DFT results

wurtzite CdTe (space group P63mc), at 1 GPa by DFT (PBEsol) → ΔV/V -2.268 %
scandium orthoniobate (space group P-4m2), at a pressure of 15 GPa by DFT (PBE) → ΔV/V -7.382 %